| formula | functional | shortest Ti–N bond length between adsorbate and surface [Å] | minimum Ti-Ti bond length between adsorbate and surface [Å] | shortest N–Ti bond length between adsorbate and surface [Å] | maximum Ti–N bond distance in the adsorbate [Å] | d(C–N) in the adsorbate [Å] |
|---|---|---|---|---|---|---|
| Ti(HN(CH3)2)(NH2) adsorbed on N/Ti-terminated TiN(100) | rev-vdW-DF2 | 1.89 | 2.80 | 2.25 | 2.23 | 1.48 |